Simulation summary

r²SCAN+rVV10 gives Er7FeI12 (space group R-3) (remark: 4f levels left out) a calculated least direct gap of 0.23 eV.
DFT (r2SCAN) predicts that sillenite-type Bi12GeO20 has an electrons per atom (filled shells, Ge 4p) of 1.0, a band centre from the valence band top (filled shells, Ge 4p) of -3.76 eV, an electrons per atom (filled shells, O 2p) of 5.0 and a band centre from the valence band top (filled shells, O 2p) of -2.33 eV.
DFT (r2SCAN) gives K3MnRh3S8 (space group R-3m) an electron density of states mass of 1.1 m_e, an effective density of conduction states at 300 K of 2.9e+19 per cm³, a distance to the next conduction band of its spin of 0.25 eV, a hole mass of 3.5 m_e, a hole density of states mass of 7.2 m_e and an effective density of valence states at 300 K of 4.8e+20 per cm³.
DFT (r2SCAN) predicts that Sc3Au2Zn4 (space group C2/m) has a states at Fermi level with spin-orbit coupling of 0.48 per eV per atom.
r²SCAN + SOC gives VNCl4 (space group P-1) a valence spin splitting of 0.00 meV, a valence spin splitting coefficient α of 0.00 eV Å, a conduction spin splitting of 0.00 meV and a conduction spin splitting coefficient α of 0.00 eV Å.
DFT (r2SCAN) gives Ba2RhPtGe (space group P4/nmm) a colour CIELAB (L*) of 65, a colour CIELAB (a*) of 4, a colour CIELAB (b*) of -4 and a colour CIELAB (C*) of 6.
DFT (r2SCAN) predicts that CoRh2Pt (space group I-4m2) has a magnetisation of 0.63 T and a spin polarisation at Fermi level of -7 %.
r²SCAN+rVV10 gives 119Sn Mössbauer spectroscopy of Sn4SbTe2Se (space group P2/m) a mean isomer shift against CaSnO3 or SnO2 of 3.20 mm/s.